When a Zn substitutional on B (site 4 of 6) in monoclinic B2NP in #8 (16.7% Zn) is calculated with DFT (PBEsol), the mean distance from the doped site to its nearest neighbour is 2.437 Å and the change in volume per atom is 49.34 %.

When a nanosheet of Sb2S3 (antimony trisulfide) in R-3m (N = 3 layers) is calculated with DFT-LDA, the electron affinity is 5.5 eV.

When the (100) face of IrK4O4 in I4/m (t_film = 7.8 Å) is calculated with PW91 (remark: doubtful: it includes the strain energy of another functional's geometry), the surface energy is 0.5 J/m2.

We ran DFT-LDA on SnGe in R-3m (remark: doubtful: it includes the strain energy of another functional's geometry) and found that its energy of formation is 0.1 eV/atom.